| formula | space group | system | theory | remark | result |
|---|---|---|---|---|---|
| bare MgO(100) | - | one impact of a neutral 50 eV Ar atom, incident along the normal, aimed at a point 0.1 Å from the middle of the widest gap between the top atoms, on a line that passes 1.40 Å from O at the top and 1.45 Å from Mg at the top, slab at 0 K | PBEsol molecular dynamics | not checked against measurements; one trajectory, not a mean | greatest depth of the Ar (below the host's highest atom, negative above it) 3.10 Å; greatest recoil energy of any of the slab's atoms 6.01 eV |
| normal In-O bond in the near-interface region of Al2O3 on cation-terminated In0.5Ga0.5As(001) | - | 0.5 Å into the amorphous Al2O3 from interface 1, the upper cation-terminated (001) face of In0.5Ga0.5As against Al2O3, total charge 0, reaction: among the atoms of In-O + HF, a step that breaks In-O and F-H and forms O-H | HISS | one path at one site in one model; not checked against measurements | energy of the initial state relative to the neutral site alone and HF in the gas 0.72 eV; energy of the final state relative to the neutral site alone and HF in the gas -0.46 eV |
| transition state of the gas-phase protolysis Ni(dmap)2 + CH3OH → Ni(CH3O)(dmap) + Hdmap | - | triplet path; Hdmap: 1-dimethylamino-2-propanol, dmap: 1-dimethylamino-2-propoxide | ωB97X-V | - | Ni-O distance (breaking bond) 2.09 Å; Ni-O Mayer bond order (breaking bond) 0.74; H-O distance (breaking bond) 1.20 Å; H-O Mayer bond order (breaking bond) 0.50; Ni-O distance (forming bond) 2.06 Å; Ni-O Mayer bond order (forming bond) 0.39 |
| Al | No. 225 | H adatom on the (111) surface, unreconstructed, with the B step (close-packed, with a triangular microfacet), on the vicinal (332) surface with terraces 13.1 Å wide, one H per 8.5 Å of step, with H in the terrace's middle, in an fcc hollow, bonded to 3 Al of the terrace | PBEsol | converged only to about 0.04 eV | change in the work function from the clean surface's -0.02 eV |
| YAl | Cmcm | antisite disorder, long-range order parameter 0.75, where 1 is ordered and 0 random, atoms at rest, averaged over directions | PBEsol + Kubo-Greenwood | not checked against measurements; even the perfect host changes shape in PBEsol, so it may not keep this structure; the lattice partly rebuilt itself on relaxing; a cell changed shape, which a film might not allow | residual resistivity 178 μΩ cm |
| low-density amorphous structure of InGaZnO4 at 5.24 grams per cubic centimetre | - | Ga atom (neighbours O at 1.83, 1.89, 1.97, 1.99 and 2.02 Å; nearest metal Ga at 2.81 Å; 6.76 Å from the defect) at an O vacancy holding one H (charge 0; as H on metal; the missing O was bonded to 2 Ga and 1 Zn; nearest metals Zn at 1.8 Å, Ga at 2.0 Å, Ga at 2.8 Å, Ga at 3.7 Å and Ga at 4.0 Å) | LAK on r2SCAN geometries | a learned potential made the glass; this form is never the stable one in HSE06 | net s spin on the atom (in its PAW sphere) 0.003 electrons; net p spin on the atom (in its PAW sphere) 0.001 electrons; net d spin on the atom (in its PAW sphere) 0.000 electrons |
| tetragonal (P42/nmc) Hf0.5Zr0.5O2 with Gd on 12.5% of the cation sites, Si on 6.25% of the cation sites and compensating vacancies on 3.12% of the O sites | - | stress-free, one quasi-random Hf13Zr13Gd4Si2O62 cell | r2SCAN+rVV10 | not checked against measurements; the tetragonal cell is distorted, and is tetragonal only on average | mean optical permittivity 4.71 |
| single Ag atom adsorbed on the bare (-111) surface of monoclinic HfO2 | - | - | transition-state theory on PBEsol with r2SCAN+rVV10's prefactor | the same calculation in r2SCAN+rVV10 missed its lab check on barriers | rate per path of hopping in the easiest direction (25 °C) 2.2e+07 s⁻¹; rate per path of hopping in the easiest direction (100 °C) 2.2e+08 s⁻¹; rate per path of hopping in the easiest direction (250 °C) 3.2e+09 s⁻¹; rate per path of hopping in the easiest direction (400 °C) 1.4e+10 s⁻¹ |
| the aqueous cleavage of the Si-O bond of Si(CH3)2(OH)-OSi(OH)3 (a cluster model of a low-k organosilicate) by HF with HCl | - | 3 further explicit waters, etchant at 1 mol/L, its parts already together, associative path | r2SCAN-D4/SMD//B3LYP-D4 | this method missed its lab check | Gibbs energy barrier at 25 °C (largest rise from the reactants or any minimum reached first) 54.1 kJ/mol; log10 of the Eyring rate per bond in s⁻¹ (25 °C, 1 mol/L of preassociated etchant) 3.3 |
| YF3(010) with an extra YF3 formula unit | - | reaction Y(acac)3* → Y(acac)3(g) at the added Y atom (originally bonded to 6 F), 1.66 nm² cell | r2SCAN+rVV10 | not checked against measurements | desorption energy of the etch product 2.40 eV |
| lone Mn ad-atom on Mo(211) | - | - | transition-state theory on r2SCAN+rVV10 | this method missed its lab check on barriers; the slab's magnetism may be an artefact | rate per path of hopping in the second easiest direction (25 °C) 2.2e-12 s⁻¹; rate per path of hopping in the second easiest direction (100 °C) 1.7e-07 s⁻¹; rate per path of hopping in the second easiest direction (250 °C) 0.062 s⁻¹; rate per path of hopping in the second easiest direction (400 °C) 75 s⁻¹ |
| hydroxylated (101) face of α-cristobalite SiO2 with 4.9 OH nm⁻² present as single silanols | - | band of the bend of CH bonded to two C and Hf (the 2nd highest in wavenumber of 6 such; one mode per cell) at the reacting site before the step O-Hf(C5H5)(NMe2)(OH)* + H2O → O-Hf(C5H5)(OH)2* + HNMe2 (earlier: HfCp(NMe2)3 binds at O-H and loses NMe2 as HNMe2, then H2O replaces the grafted group's NMe2 with OH, releasing HNMe2), 1.6 nm² cell | PBEsol | not checked against measurements | infrared intensity (per cell, field normal to the surface) 0.7 km/mol |
| clean Ge(100)-p(2×2) with buckled dimers | - | surface Ge atom (bonded to 3 Ge, and to I of the adsorbate; 0.6 Å below the adsorbate-free surface's top heavy atom; one of 3 alike) beside intact adsorbed HfI4, coverage 0.78 per nm² | r2SCAN ΔSCF on r2SCAN+rVV10 geometries | its lab check passed, but had no case like this; a 3p hole stands in for the 3d one | core-level Ge 3d5/2 binding energy (from the vacuum level of the adsorbate-free surface, calibrated to one measured line) 34.04 eV; core-level Ge 3d5/2 binding-energy shift (relative to the substrate's own line) 0.25 eV; initial-state part of the Ge 3d5/2 shift (relative to the substrate's own line) 0.33 eV; final-state (screening) part of the Ge 3d5/2 shift (relative to the substrate's own line) -0.08 eV |
| pristine copper (111) substrate | - | C atom (bonded to 3 H and O; one of 3 alike) of intact adsorbed SiMe(OMe)3, coverage 1.14 per nm² | r2SCAN+rVV10 | - | bond length C-H 1.09 Å; bond length C-O 1.44 Å; height above the adsorbate-free surface's top heavy atom 2.9 Å |
| SiH3CH3* → SiH2CH3* + H* step on Si-terminated t-MoSi2(112) at a N(CH3)2 precoverage of 4.0 nm⁻² | - | 1.24 nm² cell | optB88-vdW//rev-vdW-DF2 | the same calculation in rev-vdW-DF2 missed its lab check on clean surfaces' barriers; the barrier may be too high, as the path starts above the reactants' lowest state; the saddle has no imaginary mode on a rigid slab; the barrier may be too low, as DFT didn't follow the whole path; it binds differently on the clean surface | energy of the transition state less that on the clean surface, both relative to the gas 0.65 eV |
| amorphous In-Zn oxide (In:Zn = 5:1) | - | In atom (neighbours O at 2.13, 2.15, 2.15 and 2.19 Å; H at 2.01 Å; nearest metal Zn at 3.01 Å; 1.67 Å from the defect) at an O vacancy holding one H (charge -1; as H on metal; the missing O was bonded to 3 In; nearest metals In at 1.7 Å, In at 2.0 Å, In at 2.3 Å, In at 2.9 Å and Zn at 3.4 Å) | HSE06 ΔSCF on r2SCAN geometries | not checked against measurements; a learned potential made the glass; the structure isn't a minimum in HSE06; it may ionize in a larger cell; metals trap two of the electrons, and in HSE06 such forms are almost never as stable as charge +1; without the cell's charged background, about 0.2 eV higher per unit of positive charge | core-level In 3d binding-energy shift (relative to its element's mean in the defect-free film) 0.43 eV |